1. GaAs (F-43m, No. 216), stretched along [210], otherwise unconstrained: PBEsol true stress at 15% tensile strain 11.3 GPa, true stress at 17.5% tensile strain 12.2 GPa, true stress at 20% tensile strain 12.6 GPa, true stress at 21% tensile strain 12.7 GPa, true stress at 22.5% tensile strain 12.6 GPa, true stress at 23.8% tensile strain 12.4 GPa
2. MoSi2 (I4/mmm, No. 139), C11b lattice, tensile axis [001], 4 GPa isotropic pressure maintained, all other σij relaxed, σ and ε taken from the pressurized state: PBEsol (remark: past the first instability in r2SCAN) true stress at 12.5% tensile strain 36.2 GPa, true stress at 15% tensile strain 38.4 GPa, true stress at 17.5% tensile strain 39.4 GPa, true stress at 20% tensile strain 39.6 GPa, true stress at 22.5% tensile strain 39.1 GPa, true stress at 25% tensile strain 38.1 GPa
3. InP (F-43m), under a constant hydrostatic pressure of 8 GPa, in tension along [100], other stresses relaxed, stress and strain counted from the hydrostatic state: r²SCAN (remark: past the first instability in r2SCAN) true stress at 33.8% tensile strain 23.9 GPa, true stress at 35% tensile strain 23.1 GPa
4. GaN (P6_3mc, No. 186), wurtzite phase, tensile loading in the [2-1-10] direction under 8 GPa constant confining pressure, remaining stresses relaxed, stress and strain measured from the hydrostatically compressed state: PBEsol true stress at 15% tensile strain 32.0 GPa, true stress at 17.5% tensile strain 34.6 GPa, true stress at 20% tensile strain 36.0 GPa, true stress at 21.3% tensile strain 36.2 GPa, true stress at 22.5% tensile strain 36.1 GPa, true stress at 23.8% tensile strain 34.8 GPa
5. C (Fd-3m), under a constant hydrostatic tension of 2 GPa, in tension along [100], other stresses relaxed, stress and strain counted from the hydrostatic state: RPBE true stress at 1% tensile strain 9.90 GPa, true stress at 2.5% tensile strain 24.4 GPa, true stress at 5% tensile strain 47.6 GPa, true stress at 7.5% tensile strain 69.4 GPa, true stress at 10% tensile strain 89.6 GPa, true stress at 12.5% tensile strain 108.2 GPa